First-principles data

According to r²SCAN, the (110) surface plane of In2SnS (I-42d) (film thickness 6.6 Å) has a surface energy γ of 0.43 J m⁻².
According to PBEsol, the (010) surface of ScAgSnS3 (Cmcm) (13.7 Å film) has a surface energy γ of 0.20 J m⁻².
At the rev-vdW-DF2 level, the (110) surface plane of ordered Cd0.5Zn0.5S (Pmn21) (film thickness 6.8 Å) (remark: doubtful: it includes the strain energy of another functional's geometry) shows a surface energy γ of 0.48 J m⁻².
At the HSEsol+SOC level, the (010) surface plane of Pb3Zn2S5 (C2/m) (film thickness 8.2 Å) (remark: doubtful: it includes the strain energy of another functional's geometry) shows a surface energy γ of 0.21 J m⁻².
At the rev-vdW-DF2 level, the (100) surface plane of YSc4AlN6 (C2/m) (film thickness 14.2 Å) (remark: doubtful: it includes the strain energy of another functional's geometry) shows a surface energy γ of 2.93 J m⁻².
According to mBEEF, the (110) surface plane of Hf2FeIn (P4/mmm) (film thickness 8.6 Å) (remark: doubtful: it includes the strain energy of another functional's geometry) has a surface energy γ of 1.52 J m⁻².
According to LDA, the (110) surface plane of CoAsO4 (Imma) (film thickness 10.0 Å) (remark: doubtful: it includes the strain energy of another functional's geometry) has a surface energy γ of 1.27 J m⁻².
At the LDA level, the (100) surface plane of Rh2Pt (I4/mmm) (film thickness 8.1 Å) (remark: doubtful: it includes the strain energy of another functional's geometry) shows a surface energy γ of 2.88 J m⁻².
According to HSE06, the (110) surface plane of SrMg2Bi2 (C2/m) (film thickness 9.0 Å) (remark: doubtful: it includes the strain energy of another functional's geometry) has a surface energy γ of 0.42 J m⁻².
According to r2SCAN+D3(BJ), the (11-20) surface of BaCaPt2Ga2 (P-3m1) (8.8 Å film) has a surface energy γ of 1.01 J m⁻².
At the PBEsol level, the (010) surface of Hf2ZrCoCu2Al3 (Amm2) (22.3 Å film) shows a surface energy γ of 2.21 J m⁻².
At the rMS-RPBEl level, the (100) surface plane of SrZnGa2Sn (Imm2) (film thickness 6.7 Å) (remark: doubtful: it includes the strain energy of another functional's geometry) shows a surface energy γ of 0.58 J m⁻².